Task: estimate the DFT-HSE06 result for Mg3Pt2Cd2 [R-3m].
Answer: volume 19.1 Å³/atom